Simulation summary

crystal, space group, theory, remark, "energy of mixing ΔE_mix (reference states: MgPb3S4 and ZnPb3S4, both in space group C2/m) [meV/atom]"
magnesium zinc lead sulfide MgZnPb6S8, P-1, DFT (LDA), doubtful: it includes the strain energy of another functional's geometry, 0.844